Simulation summary

(110) Ir₄Zn₅ surface in I4/mmm, 11.2 Å film by DFT (PBEsol) → calculated energy band gap 0.00 eV